formula; symmetry; functional; result
Os2BeSi; Fm-3m, No. 225; r2SCAN meta-GGA; "density 14.74 g/cm³; cohesive energy 6.48 eV/atom; states at Fermi level 0.505 per eV per atom"
strontium disulfide; I4/mcm, No. 140; DFT (PBEsol); "mean width of the phonons, as a share of their frequency, at 300 K by the Boltzmann equation in PBEsol 2.2 %; lattice thermal conductivity in PBEsol at 300 K in the worst direction 3.91 W/(m K); ratio of the lattice thermal conductivity in PBEsol at 300 K in the best direction to that in the worst 1.1; lattice thermal conductivity in its best direction at 300 K by the Boltzmann equation in PBEsol 4.15 W/(m K); free path beyond which half of the heat is carried at 300 K by the Boltzmann equation in PBEsol 16.3 nm; mean lattice thermal conductivity with one isotope of each element at 300 K by the Boltzmann equation in PBEsol 4.09 W/(m K)"